First-principles data

At the optB88-vdW level, TiMo₂NbTe₇Se (Pm, no. 6) (remark: doubtful: it includes the strain energy of another functional's geometry) shows a ΔE_mix vs. Pmm2 TiMo₂NbSe₈ and Pmm2 TiMo₂NbTe₈ of 11.68 meV/atom. At the optB88-vdW level, TiMo2NbTe4Se4 (Pm) (remark: doubtful: it includes the strain energy of another functional's geometry) shows a ΔE_mix vs. Pmm2 TiMo₂NbSe₈ and Pmm2 TiMo₂NbTe₈ of 2.250 meV/atom.